formula  symmetry  case  method  remark  surface formation energy [J/m2]
tetragonal tantalum phosphide TaP (110) surface  I41md  -  DFT-r2SCAN  -  2.5
tetragonal strontium manganese bismuth hydride SrMnBiH (113) surface  P4/nmm  -  DFT-r2SCAN  may be polar  0.7
hexagonal zirconium beryllium boride Zr3BeB5 (20-21) surface  P-62m  -  DFT-r2SCAN  -  3.2
orthorhombic potassium palladium fluoride KPdF5 (100) surface  P212121  -  DFT-r2SCAN  -  0.1
CrNbO4  C2/m  (001) surface  r²SCAN+U  -  1.0
Pt6Sn2B  Fm-3m  (211) surface  DFT-r2SCAN  perhaps lowered by a distortion  0.7
rhombohedral Y-Mg-Zn compound Y2Mg2Zn15 (01-15) surface  R-3m  -  DFT-r2SCAN  -  1.2
tetragonal B2AsP (001) surface  I-42d  -  DFT-r2SCAN  -  2.0
hexagonal Ti2B2C (10-14) surface  P63/mmc  -  DFT-PBEsol  -  3.4
orthorhombic Y3Se2S (150) surface  Immm  -  DFT-r2SCAN  -  0.7
trigonal barium bismuth oxide BaBi2O6 (2-1-12) surface  P-31m  -  r²SCAN+rVV10  -  1.0
Hf7ZrO16  P-1  (11-3) surface  DFT-r2SCAN  -  1.2
AlAs7  P213  (100) surface  r²SCAN+rVV10  -  0.3
tetragonal Pd-Zn compound Pd2Zn (105) surface  I4/mmm  -  DFT (LDA)  -  1.9
tetragonal Ta-Mo-Re-Fe compound Ta3Mo4Re2Fe (210) surface  P4/mmm  -  DFT-r2SCAN  -  3.4
tetragonal ordered Ta2.5Nb0.5Re2 (105) surface  P4/mmm  -  DFT-r2SCAN  -  3.2